DFT results

film of hexagonal FeSn(10-10) on TiO₂(101) [P4₂/mnm] | r²SCAN+rVV10 with HSE06 band edges (remark: this method failed a lab check: a barrier's change between two metals on one substrate) | electron barrier: 0.459 eV | hole barrier: 2.92 eV
film of body-centered tetragonal In(001) on γ-AgI(100) | r²SCAN+rVV10 with HSE06 band edges (remark: this method failed a lab check: a barrier's change between two metals on one substrate) | electron barrier: 1.27 eV | hole barrier: 1.00 eV